Computed values

formula & space group & system & theory & result \\
\hline
Na$_{5}$Cl$_{4}$Br & R-3m & +2.4% biaxial strain in the (11-20) plane, other dimensions held & PBEsol & energy relative to the unstrained structure 4.453 meV/atom; ⟨σ$_{∥}$⟩ (tension positive) 1.239 GPa \\
ZnMgY$_{4}$S$_{8}$ & F-43m & +1.5% uniaxial strain along [111], other dimensions held & MACE-MPA-0 (machine-learned potential) & energy relative to the unstrained structure 1.673 meV/atom; uniaxial stress (tension positive) 1.455 GPa \\